Calculated properties

| Formula | Symmetry | System | Method | Remark | Result |
|---|---|---|---|---|---|
| beta-gallia | C2/m, No. 12 | Li_Ga, most stable geometry for each charge state | hybrid DFT (HSE06) | the supercell may bias an open shell's anisotropy; not checked against measurements | P_min (q = 0), lowest principal value of the elastic dipole tensor Pij (P > 0 for expansion) 0.8 eV; intermediate eigenvalue of the elastic dipole tensor in charge state 0 (positive for lattice expansion) 2.5 eV; elastic dipole tensor, max. principal value (q = 0, > 0 for expansion) 5.0 eV |
| hexagonal lanthanum(III) oxide | P3̄m1, No. 164 | F_O, most stable geometry for each charge state | DD-r2SCAN | unreliable, as a carrier is only weakly bound; not checked against measurements | algebraically smallest eigenvalue of Pij, the elastic dipole tensor, in the -1 charge state with EF at the valence-band edge (positive if the crystal expands) 2.8 eV; intermediate principal value of the elastic dipole tensor (positive = expansive) for charge state -1, Fermi level at the VBM 8.4 eV; largest elastic dipole eigenvalue at charge -1, Fermi energy at the valence-band maximum (positive if the lattice expands) 8.4 eV |
| ordered Hf₀.₅Zr₀.₅O₂ | Pc, No. 7 | Feᵢ, alloy with ordered site occupancies, in the most stable geometry found along its diffusion pathway | DFT (PBEsol) | a rival form or path lies close; the supercell may bias an open shell's anisotropy; not checked against measurements | algebraically smallest eigenvalue of Pij, the elastic dipole tensor, in the +3 charge state with EF at the valence-band edge (positive if the crystal expands) 11.3 eV; intermediate principal value of the elastic dipole tensor (positive = expansive) for charge state +3, Fermi level at the VBM 13.5 eV; largest elastic dipole eigenvalue at charge +3, Fermi energy at the valence-band maximum (positive if the lattice expands) 31.0 eV |
| beta-Si3N4 | P63/m | interstitial Ag, in its lowest form at each charge | DD-r2SCAN | not checked against measurements | algebraically smallest eigenvalue of Pij, the elastic dipole tensor, in the -1 charge state with EF at the valence-band edge (positive if the crystal expands) 3.5 eV; intermediate principal value of the elastic dipole tensor (positive = expansive) for charge state -1, Fermi level at the VBM 7.1 eV; largest elastic dipole eigenvalue at charge -1, Fermi energy at the valence-band maximum (positive if the lattice expands) 15.6 eV |